compound & space group & functional & remark & a-axis Drude plasma energy squared [eV²] & square of the intraband plasma energy along the c axis [eV²] \\
\hline
LaCu2Si2 & I4/mmm & r2SCAN + SOC & not checked against measurements & 24.7 & 26.0 \\